Simulation summary

At the r²SCAN, averaged at 300 K level, CdSnI₄ (#51) shows an average hole effective mass of 0.44 mₑ.

At the r²SCAN, averaged at 300 K level, InBN₂ (#166) shows an average hole effective mass of 0.757 mₑ.

According to a calculation of effective masses (r²SCAN on HSE06's structure, without spin-orbit coupling), NaPbLaSe3 (Cmcm) has an average hole effective mass of 0.24 mₑ, a conduction-band density of states effective mass of 1.20 mₑ, an effective electron mass m_n* in the direction of lowest mass of 0.14 mₑ, a CB to CB+1 separation ΔE at the CBM k-point of 0.00 eV, a hole density-of-states effective mass of 1.22 mₑ and a lowest hole effective mass in any crystal direction of 0.16 mₑ.

At the r²SCAN, averaged at 300 K level, Sr3PbS4 (Pmmm) shows an average hole effective mass of 0.48 mₑ.